Computed values

formula  case  method  remark  result
post-reaction complex of the gas-phase protolysis Co(CH₂CHCH₂)(CO)₃ + HCl → CoCl(CO)₃ + CH₃CHCH₂  singlet spin state  ωB97X-D3(BJ)  -  H-C internuclear distance for the bond formed in going from reactants to products 1.10 Å; MBO(H–C) for the bond formed during the reaction 0.96
transition state of the gas-phase reaction Hf(CH3O)3Cp + cyclo[NHSiH2NHSiH2] → Hf(cyclo[NSiH2NHSiH2])(CH3O)3 + CpH  singlet path; second reactant: a molecular model of a silazane ring of two Si; surface modeled: silicon nitride  ωB97X-D3(BJ)  -  H···C separation in the nascent bond 1.28 Å; MBO of the forming H–C bond 0.62
gas-phase reaction Al(CH3CH(CH3)O)(CH3)2 + Si(NH2)4 → Al(NHSi(NH2)3)(CH3CH(CH3)O)(CH3) + CH4  second reactant: a molecular model of an amino group; surface modeled: silicon nitride  ωB97X-D3(BJ)  -  r_H–C (new bond in product 2) 1.10 Å; Mayer bond index for the H-C bond formed in the second product 1.00
reactant complex of the gas-phase reaction Al(CH3CH(CH3)O)(CH3)2 + Si(OH)(OSiH3)3 → Al(OSi(OSiH3)3)(CH3CH(CH3)O)(CH3) + CH4  singlet; second reactant: a molecular model of a lone silanol; surface modeled: silica  ωB97X-D3(BJ)  -  H-C internuclear distance for the bond formed in going from reactants to products 3.30 Å; MBO(H–C) for the bond formed during the reaction 0.00
the transition state of the gas-phase protolysis Ni(CH2CHCH2)Cp + HCOOH → Ni(CH2CHCH2)(HCOO) + CpH  singlet path  ωB97X-D3(BJ)  -  H···C separation in the nascent bond 1.43 Å; MBO of the forming H–C bond 0.46
reactant complex of the gas-phase reaction Hf(N(CH3)2)3Cp + HOSiH2OSiH2OH → Hf(OSiH2OSiH2OH)(N(CH3)2)3 + CpH  singlet; second reactant: a molecular model of a pair of neighbouring silanols; surface modeled: silica  ωB97X-D3(BJ)  -  H-C internuclear distance for the bond formed in going from reactants to products 3.15 Å; MBO(H–C) for the bond formed during the reaction 0.00
transition state of the gas-phase reaction Ru(C2H5)Cp(CO)2 + Si(OH)(CH3)(OSiH3)2 → Ru(OSi(CH3)(OSiH3)2)Cp(CO)2 + C2H6  singlet path; second reactant: a molecular model of a silanol beside a methyl; surface modeled: a low-k organosilicate  ωB97X-D3(BJ)  -  H···C separation in the nascent bond 1.48 Å; MBO of the forming H–C bond 0.40
transition state of the gas-phase protolysis Si(CH3)3(N(CH3)2) + HI → SiI(CH3)2(N(CH3)2) + CH4  on the singlet potential energy surface  ωB97X-D3(BJ)  -  H···C separation in the nascent bond 1.30 Å; MBO of the forming H–C bond 0.44
the transition state of the gas-phase reaction Hf(N(CH3)2)3Cp + HOSiH2OSiH2OH → Hf(OSiH2OSiH2OH)(N(CH3)2)3 + CpH  singlet path; second reactant: a molecular model of a pair of neighbouring silanols; surface modeled: silica  ωB97X-D3(BJ)  another of the model's groups binds in the highest saddle, which may lie too low  H···C separation in the nascent bond 1.43 Å; MBO of the forming H–C bond 0.46
product complex of the gas-phase protolysis Ru(C2H5)Cp(CO)2 + HCl → Ru(C2H5)Cl(CO)2 + CpH  singlet spin state  ωB97X-D3(BJ)  -  H-C internuclear distance for the bond formed in going from reactants to products 1.10 Å; MBO(H–C) for the bond formed during the reaction 0.91
transition state of the gas-phase protolysis Ni(CH2CHCH2)Cp + HCOOH → Ni(HCOO)Cp + CH3CHCH2  on the S = 1 surface  ωB97X-D3(BJ)  -  H···C separation in the nascent bond 1.51 Å; MBO of the forming H–C bond 0.41
gas-phase reaction RuCp2 + Si(OH)4 → Ru(OSi(OH)3)Cp + CpH  second reactant: a molecular model of a silanol, in a model with no Si-H; surface modeled: silica  ωB97X-D3(BJ)  -  r_H–C (new bond in product 2) 1.11 Å; Mayer bond index for the H-C bond formed in the second product 0.92
Co(CH₂CHCH₂)(CO)₃ + CH₃OH → Co(CH₃O)(CO)₃ + CH₃CHCH₂ protolysis transition state in the gas phase  on the S = 1 surface  ωB97X-D3(BJ)  -  H···C separation in the nascent bond 1.46 Å; MBO of the forming H–C bond 0.49
B(CH₃)₃ + HCl → BCl(CH₃)₂ + CH₄ protolysis transition state in the gas phase  on the singlet potential energy surface  ωB97X-D3(BJ)  -  H···C separation in the nascent bond 1.41 Å; MBO of the forming H–C bond 0.33
transition state of the gas-phase protolysis CoCp2 + HCl → CoCpCl + CpH  on the doublet potential energy surface  ωB97X-D3(BJ)  -  H···C separation in the nascent bond 1.12 Å; MBO of the forming H–C bond 0.82
product complex of the gas-phase protolysis CoCp(CO)2 + HCOOH → Co(HCOO)(CO)2 + CpH  singlet spin state  ωB97X-D3(BJ)  -  H-C internuclear distance for the bond formed in going from reactants to products 1.10 Å; MBO(H–C) for the bond formed during the reaction 0.93
transition state of the gas-phase reaction Ru(EtCp)(dmpd) + C6H5OH → Ru(OC6H5)(EtCp) + Hdmpd  singlet path; second reactant: a molecular model of a phenolic hydroxyl; surface modeled: an oxidised carbon mask, or a resist; Hdmpd: 2,4-dimethyl-1,3-pentadiene, dmpd: 2,4-dimethylpentadienyl  ωB97X-D3(BJ)  -  H···C separation in the nascent bond 1.41 Å; MBO of the forming H–C bond 0.53
transition state of the gas-phase protolysis Rh(cod)Cp + HI → Rh(cod)I + CpH  singlet path; cod: 1,5-cyclooctadiene  ωB97X-D3(BJ)  -  H···C separation in the nascent bond 1.37 Å; MBO of the forming H–C bond 0.43
intermediate of the gas-phase silylation WH2Cp2 + SiH4 → WH2(SiH3)Cp + CpH  S = 0, has the new W–Si bond and the W–C bond to be cleaved, lacks the other reacting bonds  ωB97X-D3(BJ)  -  H-C internuclear distance for the bond formed in going from reactants to products 2.37 Å; MBO(H–C) for the bond formed during the reaction 0.06
product complex of the gas-phase protolysis Rh(EtCp)(CO)2 + HI → RhI(CO)2 + EtCpH  singlet; EtCpH: 1-ethylcyclopentadiene  ωB97X-D3(BJ)  -  H-C internuclear distance for the bond formed in going from reactants to products 1.10 Å; MBO(H–C) for the bond formed during the reaction 0.92
Ni(CH₂CHCH₂)₂ + N₂H₄ → Ni(CH₂CHCH₂)(NH₂NH) + CH₃CHCH₂ protolysis transition state in the gas phase  on the singlet potential energy surface  ωB97X-D3(BJ)  -  H···C separation in the nascent bond 1.30 Å; MBO of the forming H–C bond 0.64
the reactant complex of the gas-phase protolysis Ir(MeCp)(chd) + HCOOH → Ir(HCOO)(chd) + MeCpH  singlet; MeCpH: 1-methylcyclopentadiene, chd: 1,3-cyclohexadiene  ωB97X-D3(BJ)  -  H-C internuclear distance for the bond formed in going from reactants to products 2.62 Å; MBO(H–C) for the bond formed during the reaction 0.03
an intermediate of the gas-phase reaction Ru(C2H5)Cp(CO)2 + B(OH)(OSiH3)2 → Ru(OB(OSiH3)2)Cp(CO)2 + C2H6  singlet, whose only reacting bonds are the old Ru-C and the new H-C; second reactant: a molecular model of boron's hydroxyl; surface modeled: silica  ωB97X-D3(BJ)  -  H-C internuclear distance for the bond formed in going from reactants to products 1.15 Å; MBO(H–C) for the bond formed during the reaction 0.70
transition state of the gas-phase protolysis Ir(EtCp)(chd) + HCl → Ir(chd)Cl + EtCpH  singlet path; EtCpH: 1-ethylcyclopentadiene, chd: 1,3-cyclohexadiene  ωB97X-D3(BJ)  -  H···C separation in the nascent bond 1.17 Å; MBO of the forming H–C bond 0.73